crystal  symmetry  case  theory  result
half-Heusler RuZrTe  -  uniaxial strain ε = +1.6% along [111]  WC  energy relative to the unstrained structure 2.763 meV per atom; tension-positive uniaxial stress 2.646 GPa
trigonal Al₂Mg₂S₃Te₂  P3̄m1, No. 164  -2.4% (0001) biaxial strain, out-of-plane dimension fixed  MACE-MPA-0+D3(BJ) (machine-learned potential)  energy relative to the unstrained structure 10.99 meV per atom; avg. in-plane stress (+ = tension) -3.244 GPa
MgGeP2  P-4m2  -1.5% uniaxial strain along [100]  PET-OMat-S (machine-learned potential)  energy relative to the unstrained structure 1.760 meV per atom; tension-positive uniaxial stress -1.596 GPa
Mg3CdTeS3  R3m  -0.5% uniaxial strain along [11-20]  GGA-PBEsol  energy relative to the unstrained structure 0.090 meV per atom; tension-positive uniaxial stress -0.227 GPa
trigonal ordered In₀.₅Al₀.₅Sb  P3m1, No. 156  under biaxial strain of -0.75% in the (0001) plane  GGA-PBEsol  energy relative to the unstrained structure 1.176 meV per atom; avg. in-plane stress (+ = tension) -0.800 GPa
tetragonal Cs₂SeI₄  I4/mmm, No. 139  +2.4% (001) biaxial strain, out-of-plane dimension fixed  CHGNet 0.3.0+D3(BJ) (machine-learned potential)  energy relative to the unstrained structure 2.781 meV per atom; avg. in-plane stress (+ = tension) 0.371 GPa
CsNaPdH2  I4mm  +0.75% biaxial strain in the (001) plane  MACE-MPA-0 (machine-learned potential)  energy relative to the unstrained structure 0.239 meV per atom; avg. in-plane stress (+ = tension) 0.220 GPa
Nb3In  Pm-3n  +0.5% biaxial strain in the (110) plane  PET-OMAD-S (machine-learned potential)  energy relative to the unstrained structure 0.338 meV per atom; avg. in-plane stress (+ = tension) 0.562 GPa
tetragonal Ga₂SiS  I4̄2d, No. 122  uniaxial strain ε = -1% along [100]  PET-OMat-S (machine-learned potential)  energy relative to the unstrained structure 0.458 meV per atom; tension-positive uniaxial stress -0.659 GPa
triclinic AlTlZnSe₃Te  P1, No. 1  under biaxial strain of -1% in the (001) plane  PET-MAD-S 1.6 (machine-learned potential)  energy relative to the unstrained structure 1.102 meV per atom; avg. in-plane stress (+ = tension) -0.632 GPa
orthorhombic Li₂GeSe₃  Imm2, No. 44  under biaxial strain of +2% in the (001) plane  rSCAN  energy relative to the unstrained structure 2.614 meV per atom; avg. in-plane stress (+ = tension) 0.907 GPa
Al6N5P  P31m  +2.4% biaxial strain in the (0001) plane  r²SCAN  energy relative to the unstrained structure 15.89 meV per atom; avg. in-plane stress (+ = tension) 8.898 GPa
Na2CdSnS4  I-4  +2.25% shear strain between [110] and [001]  PET-MAD-S 1.6 (machine-learned potential)  energy relative to the unstrained structure 0.756 meV per atom; shear component of the stress tensor 0.372 GPa
Al4NSb3  I-42m  +4.5% uniaxial strain along [110], other dimensions held  r²SCAN-L  energy relative to the unstrained structure 17.53 meV per atom; tension-positive uniaxial stress 5.388 GPa
tetragonal Si₃GeSn₂  I4̄m2, No. 119  +3% (001) biaxial strain, out-of-plane dimension fixed  GGA-PBEsol  energy relative to the unstrained structure 19.16 meV per atom; avg. in-plane stress (+ = tension) 3.937 GPa
skippenite (Bi₂Se₂Te)  R3̄m, No. 166  under biaxial strain of +0.75% in the (0001) plane  GFN1-xTB (tight binding)  energy relative to the unstrained structure 0.603 meV per atom; avg. in-plane stress (+ = tension) 0.468 GPa
tetragonal AlB₂N₂P  I4̄m2, No. 119  uniaxial strain ε = -1.5% along [001]  GGA-PBEsol  energy relative to the unstrained structure 2.126 meV per atom; tension-positive uniaxial stress -4.760 GPa
CaIrO3-type MgGeO₃  -  under biaxial strain of -1% in the (010) plane  rMS-RPBEl  energy relative to the unstrained structure 3.381 meV per atom; avg. in-plane stress (+ = tension) -4.474 GPa
beta-HgS  F-43m  +1% biaxial strain in the (001) plane  GGA-PBEsol  energy relative to the unstrained structure 0.577 meV per atom; avg. in-plane stress (+ = tension) 0.390 GPa
HgZn2Te3  P3m1  +1.2% shear strain between [1-100] and [11-20]  GGA-PBEsol  energy relative to the unstrained structure 0.289 meV per atom; shear component of the stress tensor 0.257 GPa
Al2O3  Cmc21  +2% biaxial strain in the (001) plane  r²SCAN  energy relative to the unstrained structure 7.881 meV per atom; avg. in-plane stress (+ = tension) 5.038 GPa
Mg4STe3  Cm  +2% biaxial strain in the (001) plane  DFT-LDA  energy relative to the unstrained structure 3.473 meV per atom; avg. in-plane stress (+ = tension) 0.919 GPa
trigonal Ga₂InN₃  P3m1, No. 156  +2.4% (0001) biaxial strain, out-of-plane dimension fixed  SevenNet-l3i5 (machine-learned potential)  energy relative to the unstrained structure 16.56 meV per atom; avg. in-plane stress (+ = tension) 7.987 GPa
ScZnAlO4  R3m  +2.4% uniaxial strain along [0001], other dimensions held  r²SCAN  energy relative to the unstrained structure 5.728 meV per atom; tension-positive uniaxial stress 7.277 GPa
trigonal AlBN₂  P3m1, No. 156  under biaxial strain of +0.5% in the (0001) plane  r²SCAN  energy relative to the unstrained structure 0.610 meV per atom; avg. in-plane stress (+ = tension) 2.844 GPa
orthorhombic Pt₂Ta  Immm, No. 71  shear strain of +1.2% between the [100] and [010] directions  PET-MAD-S 1.6 (machine-learned potential)  energy relative to the unstrained structure 0.971 meV per atom; shear component of the stress tensor 1.604 GPa
orthorhombic Hf₃CO₂  Immm, No. 71  under biaxial strain of +2% in the (001) plane  CHGNet 0.3.0 (machine-learned potential)  energy relative to the unstrained structure 7.507 meV per atom; avg. in-plane stress (+ = tension) 5.063 GPa
Li2TlAlSe4  I-4  -3% biaxial strain in the (001) plane  GGA-PBEsol  energy relative to the unstrained structure 4.949 meV per atom; avg. in-plane stress (+ = tension) -1.114 GPa
monoclinic AgCNS  -  shear strain of +1.5% between the [010] and [100] directions  DFT-LDA  energy relative to the unstrained structure 0.276 meV per atom; shear component of the stress tensor 0.394 GPa
orthorhombic Rb₃CsTeHI  Imm2, No. 44  shear strain of +1.5% between the [100] and [010] directions  PET-MAD-S 1.6 (machine-learned potential)  energy relative to the unstrained structure 0.227 meV per atom; shear component of the stress tensor 0.094 GPa
cubic ScLiC  F4̄3m, No. 216  uniaxial strain ε = -2% along [111]  DFT-LDA  energy relative to the unstrained structure 2.044 meV per atom; tension-positive uniaxial stress -2.683 GPa
Cu3PS4  Pmn21  +1.6% biaxial strain in the (001) plane, other dimensions held  PET-MAD-S 1.6 (machine-learned potential)  energy relative to the unstrained structure 4.903 meV per atom; avg. in-plane stress (+ = tension) 2.789 GPa